Within DFT-r2SCAN, ordered In$_{0.8}$Al$_{0.2}$As$_{0.8}$Sb$_{0.2}$ (space group Cm) is found to have an a of 7.491 Å, a unit-cell edge length b of 4.340 Å, a cell length c of 17.79 Å, a ρ of 5.262 g/cm^3, a mean nearest-neighbour distance of 2.606 Å and a Sb–neighbour distance averaged over the 4 closest atoms of 2.702 Å.
Within DFT-r2SCAN, Au replacing Al in Ta$_2$AlC MAX phase (1/8 substitution) is found to have an a of 3.080 Å, a cell length c of 14.00 Å, a mean dopant-site bond length (CN = 12) of 2.983 Å and a lattice volume change on a per-atom basis of 0.701 %.
Within DFT-r2SCAN, Pb replacing Ta in TaW$_7$ (space group P4/mmm) (1/4 substitution) is found to have an a of 4.511 Å, a cell length c of 6.388 Å, a mean dopant-site bond length (CN = 8) of 2.834 Å and a lattice volume change on a per-atom basis of 0.834 %.
CdSnO$_3$ (space group Pnma) was studied in DFT-HSE06, where its a equals 5.585 Å, its unit-cell edge length b equals 7.902 Å, its cell length c equals 5.469 Å, its ρ equals 7.681 g/cm^3, its mean nearest-neighbour distance equals 2.097 Å and its minimum interatomic distance equals 2.051 Å. In experiments on it, a = 7.8 Å (distorted perovskite, pseudocubic cell, on the paper's own axes) and the density is 7.615 g/cm³ (perovskite type, X-ray cell volume).
Within DFT-HSE06, Si replacing O (site 2 of 5) in beta-MgMoO$_4$ (1/32 substitution) is found to have an a of 10.34 Å, a unit-cell edge length b of 9.185 Å, a cell length c of 7.294 Å, an average distance from the impurity site to its closest neighbour of 1.712 Å and a lattice volume change on a per-atom basis of 2.051 %.
Within DFT-r2SCAN, YSc$_2$Rh$_3$ (space group P4/mmm) is found to have an a of 3.253 Å and a cell length c of 9.996 Å.
Te replacing As (next to 4 Ga) in In$_4$Ga$_3$As$_4$Sb$_3$ (space group R3m) (doped with 8.33% tellurium) was studied in DFT-r2SCAN, where its a equals 4.373 Å, its cell length c equals 74.36 Å and its lattice volume change on a per-atom basis equals 1.839 %.
stillwellite-type BaBAsO$_5$ was studied in DFT-HSE06, where its a equals 7.330 Å and its cell length c equals 7.117 Å.
Within DFT-r2SCAN, Nb replacing Zr in cubic MgZrF$_6$ (1/4 substitution) is found to have an a of 7.964 Å, a mean dopant-site bond length (CN = 6) of 1.984 Å and a lattice volume change on a per-atom basis of -0.612 %.
Within DFT-HSE06, Al$_2$B$_3$N$_5$ (space group I$\bar{4}$m2) is found to have an a of 2.733 Å and a cell length c of 20.05 Å.
Within DFT-PBEsol, MnIr$_2$Co (space group I$\bar{4}$m2) is found to have an a of 3.651 Å, a cell length c of 7.465 Å, a ρ of 16.63 g/cm^3, a mean nearest-neighbour distance of 2.582 Å and a minimum interatomic distance of 2.582 Å.
Al$_3$As$_2$Sb (space group P6$_3$mc) was studied in DFT-r2SCAN, where its a equals 4.120 Å and its cell length c equals 20.40 Å.
Co replacing Cu in L10 AuCu (space group P4/mmm) (1/16 substitution) was studied in DFT-r2SCAN, where its a equals 2.870 Å, its cell length c equals 3.531 Å, its mean dopant-site bond length (CN = 12) equals 2.748 Å and its lattice volume change on a per-atom basis equals 0.136 %.
Nb2W2O11 (space group R-3m) was studied in HSE06+D3, where its a equals 5.632 Å, its cell length c equals 25.59 Å, its ρ equals 5.169 g/cm^3, its mean nearest-neighbour distance equals 1.808 Å and its average spacing between neighboring layers equals 8.529 Å.
Within r2SCAN+D3(BJ), Se replacing I (2-fold site) in PoI$_4$ (space group P$\bar{1}$) (1/24 substitution) is found to have an a of 7.396 Å, a unit-cell edge length b of 8.137 Å, a cell length c of 7.950 Å, a mean dopant-site bond length (CN = 2) of 2.728 Å and a lattice volume change on a per-atom basis of -1.454 %.
Hg substituting for Cd in CdCu2GeSSe3 (space group P1, No. 1) (1 in 5) was studied in DFT-r2SCAN, where its a equals 5.706 Å, its unit-cell edge length b equals 5.706 Å, its cell length c equals 6.762 Å, its mean dopant-site bond length (CN = 4) equals 2.655 Å and its lattice volume change on a per-atom basis equals 0.146 %.